Computed values

r²SCAN gives rhombohedral TlBa$_3$RhO$_6$ (R$\bar{3}$c) a CBM effective mass of 0.62 mₑ.
r2SCAN+rVV10 predicts that monoclinic ordered CsTe$_{0.5}$S$_{1.5}$ (P2$_1$/c) has a CBM effective mass of 3.20 mₑ.
r2SCAN+rVV10 gives triclinic C$_{24}$H$_{16}$Cl$_4$Cu$_2$FeN$_8$ (P$\bar{1}$) a CBM effective mass of 5.50 mₑ.
r²SCAN gives monoclinic Na$_2$Pu$_2$O$_7$ (C2/m) a CBM effective mass of 3.20 mₑ.